First-principles data

1. Ir–C2H4 bond cleavage in adsorbed Ir(C2H4), giving Ir* + C2H4*, on Ir(111): harmonic transition-state theory on r²SCAN+rVV10//rev-vdW-DF2 (remark: the same calculation in rev-vdW-DF2 missed its lab check on barriers) log10(kf/s⁻¹) at 200 °C 0.4, log10(kf/s⁻¹) at 300 °C 2.4, log10(kf/s⁻¹) at 400 °C 3.8, log10 of the reverse rate constant in s⁻¹ at 300 °C, per site at unit coverages 9.7
2. the reaction H2* → 2 H* on Rh(111) precovered with 2.5 (EtCp) per nm², 1.57 nm² cell: harmonic transition-state theory on RPBE//rev-vdW-DF2 (remark: an adsorbed state may be short-lived; it may split as it lands; the reactant is unbound in this method, so this means little) log10(kf/s⁻¹) at 200 °C 9.3, log10(kf/s⁻¹) at 300 °C 9.5, log10(kf/s⁻¹) at 400 °C 9.7
3. CHC(O)CHCO* + O* -> CC(O)CHCO* + OH* on Ru (10-11): harmonic transition-state theory on optB88-vdW//rev-vdW-DF2 (remark: the same calculation in rev-vdW-DF2 missed its lab check on barriers) log10 of the site-normalized forward rate constant in s⁻¹ at unit coverages, 200 °C -2.5, log10 of the site-normalized forward rate constant in s⁻¹ at unit coverages, 300 °C 0.2, log10 of the site-normalized forward rate constant in s⁻¹ at unit coverages, 400 °C 2.2, log10 of the reverse rate constant in s⁻¹ at 300 °C, per site at unit coverages 2.3
4. reaction Mo((CH3)3CN)2(CH3NCH2)(N(CH3)2)* → Mo((CH3)3CN)2(N(CH3)2)* + CH3NCH2* on Mo(111): harmonic transition-state theory on rev-vdW-DF2 (remark: this method missed its lab check on barriers; the barrier may be too low, as DFT didn't follow the whole path) log10(kf/s⁻¹) at 200 °C 10.7, log10(kf/s⁻¹) at 300 °C 11.0, log10(kf/s⁻¹) at 400 °C 11.2, log10 of the reverse rate constant in s⁻¹ at 300 °C, per site at unit coverages -1.1
5. the reaction Al(CH2CHCH2)(CH3)2* → Al(CH2CHCH2)(CH3)* + CH3* on Al/Ni-terminated NiAl(110): harmonic transition-state theory on rev-vdW-DF2 (remark: this method missed its lab check on barriers) log10(kf/s⁻¹) at 200 °C 8.2, log10(kf/s⁻¹) at 300 °C 9.0, log10(kf/s⁻¹) at 400 °C 9.5, log10 of the reverse rate constant in s⁻¹ at 300 °C, per site at unit coverages 9.4, log10 γ at 300 °C, γ = reaction probability per gas-surface collision 0.0
6. elementary step H2O* + Br* → HBr* + OH* on hexagonal MoSi2(10-11) with Si termination: harmonic transition-state theory on optB88-vdW//rev-vdW-DF2 (remark: the same calculation in rev-vdW-DF2 missed its lab check on barriers; the surface itself rearranges) log10 of the site-normalized forward rate constant in s⁻¹ at unit coverages, 200 °C 8.3, log10 of the site-normalized forward rate constant in s⁻¹ at unit coverages, 300 °C 9.0, log10 of the site-normalized forward rate constant in s⁻¹ at unit coverages, 400 °C 9.5